DFT results

[r²SCAN + harmonic transition-state theory] Ti2N [P42/mnm], Cl migration by the interstitial mechanism, at rest Cl takes a site of N and pushes that atom out, in the fastest direction, along [001], under 1 bar each of HCl and H2, as if the solution stayed dilute and no compound formed (remark: not checked against measurements; the lowest interstitial has a host atom off its site, which may take a high barrier to reach; in the undisturbed crystal it would dissolve less, bind to vacancies more strongly and perhaps move faster; one saddle of the network is mostly a move of host atoms, with an assumed prefactor; reaching this path from the most stable site may cost more): log10 of the permeability in atoms/(m s) (100 °C) = -21.6, log10 of the permeability in atoms/(m s) (400 °C) = -4.6, log10 of the permeability in atoms/(m s) (800 °C) = 3.4
[PBEsol + harmonic transition-state theory on rescaled r²SCAN geometries and vibrations] W2C [P-31m], migration of the Cl interstitial, along the fastest axis, parallel to the (001) plane, HCl and H2 partial pressures of 1 bar each, dilute-solution approximation, compound formation neglected (remark: not checked against measurements; reaching this path from the most stable site may cost more): log10 of the permeability in atoms/(m s) (100 °C) = -78.7, log10 of the permeability in atoms/(m s) (400 °C) = -36.3, log10 of the permeability in atoms/(m s) (800 °C) = -16.5